{"formula": "MnFeSi2", "sg": "P21", "case": "(100) surface, 4.4 Å film", "xc": "HSE06", "calculated band gap Eg [eV]": 0.00}
{"formula": "In2 Se5", "sg": "Cc", "xc": "HSE06+D3", "atomic volume [Å^3/atom]": 28.7}
{"formula": "Al4 Cu2 Ir1", "sg": "Cmmm", "xc": "r²SCAN", "unit-cell edge length a [Å]": 6.083, "b-axis length [Å]": 8.090, "lattice parameter c [Å]": 4.075}
{"formula": "Sr2AuCu", "sg": "P21/m", "xc": "OFR2", "remark": "doubtful: it includes the strain energy of another functional's geometry", "formation energy from the elements [eV per atom]": -0.41}
{"formula": "Pt2NiCu5", "sg": "R3m", "case": "(11-20) surface, 5.3 Å film", "xc": "PET-OMat-S (machine-learned potential)", "surface energy per unit area [J/m2]": 1.84}
{"formula": "Ga5 In1 Mg6", "sg": "C2/m", "case": "neutral vacant Ga site (site 3 of 3), 24 atoms/cell", "xc": "r²SCAN", "average nearest-neighbor outward relaxation at the defect site [Å]": -0.001, "largest displacement of a host atom [Å]": 0.217}
{"formula": "ZnPbAsSb", "sg": "I212121", "xc": "vdW-DF2", "N(E) within ~0.4 eV of EF [states/eV per atom]": 0.322}
{"formula": "Cu8 In1", "sg": "I4/mmm", "xc": "r²SCAN", "c33 [GPa]": 177.3, "c44 [GPa]": 76.09, "Poisson's ratio (Voigt–Reuss–Hill average)": 0.358, "longitudinal sound speed in the polycrystalline material [km/s]": 4.717, "polycrystalline transverse sound velocity [km/s]": 2.216, "Debye temperature from elastic wave velocities [K]": 319.9}
{"formula": "Al1 Fe1 Mg1 O4", "sg": "Imma", "xc": "r²SCAN", "remark": "not the ground state", "compression modulus [GPa]": 195}
{"formula": "Ag4 Au5 In6", "sg": "Cm", "xc": "HISS", "N(E) within ~0.4 eV of EF [states/eV per atom]": 0.304}
{"formula": "Pb3Sn2S4Se", "sg": "I4mm", "case": "(100) surface, 6.2 Å film", "xc": "HISS+SOC", "remark": "doubtful: the cells may differ in a second way, such as a distortion that only some of them made, so their differences needn't come from the stated change", "EA [eV]": 3.93}
{"formula": "Ag1 Cu1 La1 Y1", "sg": "F-43m", "xc": "PBEsol", "unit-cell edge length a [Å]": 7.204}
{"formula": "In4 N8 Sc1 Y3", "sg": "Cm", "case": "Cd substituting for In (site 3 of 4), on 1 of 8 sublattice sites", "xc": "PBEsol", "remark": "doubtful: the moment doesn't fit the electron count, so bands are partly filled on this k-mesh", "net spin magnetic moment per cell [Bohr magnetons]": 0.872, "largest local spin magnetic moment μ_spin [Bohr magnetons]": 0.110}
{"formula": "Ir2S3 (iridium(III) sulfide)", "sg": "Pbcn", "case": "Co substituting for Ir, on 1 of 16 sublattice sites", "xc": "PBEsol", "ΔE_sub [eV]": -0.01}
{"formula": "Cu2 La1 Mg1", "sg": "P63/mmc", "xc": "r²SCAN", "N(E) within ~0.2 eV of EF [states/eV per atom]": 0.713}
{"formula": "Cd1 S3 Se2 Zn4", "sg": "I-4m2", "xc": "PBEsol", "harmonic mean of the directional hole effective masses [m₀]": 0.309, "arithmetic mean of the Voigt and Reuss shear moduli [GPa]": 27.59, "polycrystalline Young's modulus (Hill) [GPa]": 73.15, "c11 [GPa]": 114.8, "c12 [GPa]": 34.96}